Calculated properties

Formula & Symmetry & System & Theory & Result \\
\hline
Zn$_2$Hg$_2$SeTe$_3$ & P1 & - & GGA-PBEsol & volume 29.8 Å³ per atom \\
Pd$_4$Sr$_2$P$_3$ & I$\bar{4}$m2 & Cl atom occupying a P lattice site (4-fold site), 1 in 15 & WC & density of states within about 0.4 eV of the Fermi level 0.401 states/eV per atom \\